Formula & Space group & System & Functional & Result \\
\hline
V3TiS5Te3 & P3m1, No. 156 & - & r2SCAN+D3(BJ) & density of states within about 0.4 eV of the Fermi level 0.458 states/eV per atom; spin polarisation near the Fermi level 4.27 %; largest spin moment on one atom 1.227 μB \\
Ni2CoPdSi8 & R-3m, No. 166 & 6 GPa & optB86b-vdW & density of states within about 0.4 eV of the Fermi level 0.231 states/eV per atom \\